| Compound | Space group | Case | Method | Remark | Binding energy Eb between the vacancy and the Cl interstitial (zero-point vibrations omitted, positive if binding is favourable) [eV] | Trapping energy of interstitial chlorine at the vacancy (positive if trapping is favourable, including r2SCAN zero-point energy) [eV] |
|---|---|---|---|---|---|---|
| RuTi | Pm-3m | Cl trapped at a vacancy of Ti, Cl next to 8 Ru and 5 Ti | PBEsol on rescaled r2SCAN geometries | not checked against measurements | 4.16 | 4.20 |